Computed values

H/Si(110) at a coverage of one H on every top-layer Si atom, etch step Cl2(g) → Cl (on a further Si) + Cl (on the site's own Si and its neighbour H), with the surface's Si-H (the named bond) parted (the first reaction of Cl2 near the Si-H end group's bond of (*Si)(*SiH)2SiH), lateral cell size: 1.25 nm²
functional: r2SCAN+rVV10
remark: this method missed its lab check on barriers; a lower path may exist; another bond may react more easily
barrier height ΔE‡ above the adsorbed pre-reaction complex: 0.27 eV
transition state energy ETS referenced to the free reactants: 0.08 eV
energy barrier for the reverse reaction: 0.55 eV

amorphous SiO2 with 4.1 × 10¹⁴ OH groups/cm², reaction O-H* + SiMe(OMe)3 → O-SiMe(OMe)2* + MeOH (first ligand exchange), computational cell spanning 1.45 nm^2
functional: RPBE//r2SCAN+rVV10
remark: r2SCAN+rVV10 missed its lab check on barriers; one patch of a glass that a learned potential made
intrinsic activation energy (adsorbed state to transition state): 1.03 eV
transition state energy ETS referenced to the non-interacting reactants: 1.16 eV
ΔE‡_rev (adsorbed products → TS): 1.41 eV
overall energy barrier including desorption (largest rise from any state to a subsequent one): 1.16 eV

2×1-reconstructed Si(001), otherwise H-terminated, reaction SiCl4(g) → SiCl3* + Cl* (dissociative adsorption; SiCl3 goes to the Ge atom and Cl to the Si atom) at the two atoms of one dimer (bare Si and bare Ge), 2.36 nm² simulation cell
functional: r2SCAN+rVV10
remark: this method missed its lab check on barriers
ΔE‡ (from the adsorbed state): 0.36 eV
relative energy of the transition state (zero = separated reactants): -0.03 eV
activation energy for the back reaction: 2.33 eV
energetic span δE, max(Ej − Ei) with state j after state i: 0.36 eV

(0001) surface of β-Si3N4 covered by 6.0 NH2 and 6.0 NH per nm², reaction N-Hf(NH2)2(NMe2)* + NH3 → N-Hf(NH2)3* + HNMe2 (co-reactant's ligand exchange; following N-H* + Hf(NMe2)4 → N-Hf(NMe2)3* + HNMe2 and then N-Hf(NMe2)3* + NH3 → N-Hf(NH2)(NMe2)2* + HNMe2 and then N-Hf(NH2)(NMe2)2* + NH3 → N-Hf(NH2)2(NMe2)* + HNMe2; the grafted Hf is bonded to one N, one NH and one NH2 of the surface), 1.50 nm² simulation cell
functional: HSE06-D3(BJ)//r2SCAN+rVV10
remark: r2SCAN+rVV10 missed its lab check on barriers
ΔE‡ (from the adsorbed state): 0.88 eV
relative energy of the transition state (zero = separated reactants): 0.14 eV
ΔE‡_rev (adsorbed products): 0.60 eV
overall energy barrier including desorption (largest rise from any state to a later one): 0.98 eV